Simulation summary

IrAg2Zn5 (I4/mmm) by r²SCAN -> elastic constant C11 181 GPa, elastic constant C12 92.8 GPa, elastic constant C13 117 GPa, elastic constant C33 156 GPa, elastic constant C44 77.3 GPa, elastic constant C66 49.3 GPa
Tl2NiO4 (Ima2) by r²SCAN+U -> shortest Ni–O bond length 2.01 angstrom, shortest Tl–O bond length 2.27 angstrom